Calculated properties

Crystal	Symmetry	Case	Theory	Remark	Result
Y₃Si₅ on GaP(110)	-	-	r2SCAN with HSE06 band edges	this method failed a lab check: a barrier's change between two contacts on one III–V crystal; this method failed a lab check: a barrier's change between two nitrides or other such compounds on Si or Ge	electron injection barrier 1.20 eV; hole injection barrier 1.04 eV
orthorhombic LaCrO₃(001) with a cubic LuRh₂(110) overlayer	-	-	r2SCAN+rVV10	-	shortest interatomic distance across the interface 2.10 Å; interface dipole 0.138 eV
Co(0001) on top of MgWO₄(010)	-	-	r2SCAN+rVV10	this method failed a lab check: a work of adhesion's change between two substrates	ideal work of separation 0.800 J m-2; work of adhesion (capped at twice the metal surface energy) 0.804 J m-2; wetting angle 133 °
P-62m Pd2Si(11-21) on F-43m ZnTe(110)	-	-	r2SCAN+rVV10	-	shortest interatomic distance across the interface 2.52 Å; interface dipole 0.518 eV
SnS on TiNBr	-	-	r2SCAN+rVV10 with HSE06 band edges	unreliable, as it has next to no gap; this method failed a lab check: barrier for holes	valence-band offset (TiNBr minus SnS) -1.07 eV
SrS₃	Pmma	carriers: holes	HSE06 with spin-orbit coupling where it matters, averaged at 300 K, over all directions	-	direction-averaged hole mass from HSE06 0.66 mₑ
α-Po(110) with a pyrite-type PdAs₂(110) overlayer	-	-	r2SCAN+rVV10	-	ideal work of separation 1.06 J m-2; shortest interatomic distance across the interface 2.81 Å; work function difference (PdAs₂ minus Po) 0.257 eV
Fm-3m BaO(100) on F-43m ZnS(110), fit 2	-	-	r2SCAN+rVV10 with HSE06 band edges	-	valence-band offset (BaO minus ZnS) 0.752 eV; conduction-band offset (BaO minus ZnS) 0.575 eV
Fm-3m CaF2(110) on Ia-3 Y2O3(110)	-	-	r2SCAN+rVV10	-	ideal work of separation 2.01 J m-2; shortest interatomic distance across the interface 2.22 Å; interface dipole -0.0998 eV
kesterite Cu₂ZnGeTe₄(100) with an orthorhombic BaAg₂(011) overlayer	-	-	r2SCAN+rVV10	this method failed a lab check: work of separation	ideal work of separation 1.30 J m-2
rhombohedral ZnTiO₃(101̄4) with a fcc Pb(100) overlayer	-	-	r2SCAN+rVV10	-	shortest interatomic distance across the interface 2.54 Å; interface dipole -0.613 eV
P42/mnm MgF2(100) on F-43m BeS(110)	-	-	r2SCAN+rVV10	-	ideal work of separation 0.724 J m-2; shortest interatomic distance across the interface 1.53 Å; interface dipole -0.774 eV
triclinic HfZrO₄(110) [baddeleyite (110)] with a tetragonal Sn(110) overlayer, fit 2	-	-	r2SCAN+rVV10	-	shortest interatomic distance across the interface 2.10 Å; interface dipole 1.15 eV
Ir(001) on top of LaOBr(001)	-	-	r2SCAN+rVV10 with HSE06 band edges	-	electron injection barrier 1.88 eV
P213 ZrOS(110) on I-42d CuInSe2(110)	-	-	r2SCAN+rVV10 with HSE06 band edges	-	valence-band offset (ZrOS minus CuInSe₂) -1.71 eV; conduction-band offset (ZrOS minus CuInSe₂) 1.03 eV
monoclinic TaON(100)/HfO₂(010) (Pbca)	-	-	r2SCAN+rVV10 with HSE06 band edges	-	valence-band offset (TaON minus HfO₂) 1.54 eV; conduction-band offset (TaON minus HfO₂) -1.39 eV
orthorhombic AlInN₂(100) [wurtzite (11-20)] with an antiperovskite Ti₃InN(111) overlayer	-	-	r2SCAN+rVV10	-	shortest interatomic distance across the interface 1.87 Å; interface dipole 0.858 eV
tetragonal CuInSe₂(110) with a tetragonal LaCuOS(102) overlayer	-	-	r2SCAN+rVV10	-	ideal work of separation 0.793 J m-2; shortest interatomic distance across the interface 2.03 Å; interface dipole -1.09 eV
monolayer SnSe2 on Pt(100)	-	-	r2SCAN+rVV10 with HSE06 band edges	the sheet didn't stay whole; this method failed a lab check: a barrier's change between two contacts, against spectra	electron injection barrier 0.205 eV; hole injection barrier 1.23 eV
rhombohedral NiS(112̄0) with a monoclinic Ni₅Ge₃(001) overlayer	-	-	r2SCAN+rVV10	-	ideal work of separation 2.31 J m-2; shortest interatomic distance across the interface 2.12 Å; work function difference (Ni₅Ge₃ minus NiS) -0.916 eV
Ca₃Al₂As₄	C2/c	-	r2SCAN+rVV10	-	B_0 56 GPa
trigonal SiO₂(101̄0) with a hexagonal ZnO(101̄0) overlayer	-	-	r2SCAN+rVV10	-	shortest interatomic distance across the interface 1.67 Å
Fm-3m LaBi(100) on I-42d ZnGeP2(100)	-	-	r2SCAN+rVV10	this method failed a lab check: work of separation	ideal work of separation 0.782 J m-2
CrB-type TaB(010) deposited on tetragonal AgYTe₂(001)	-	-	r2SCAN+rVV10 with HSE06 band edges	this method failed a lab check: a barrier's change between two metals on one substrate	electron injection barrier 0.291 eV; hole injection barrier 1.15 eV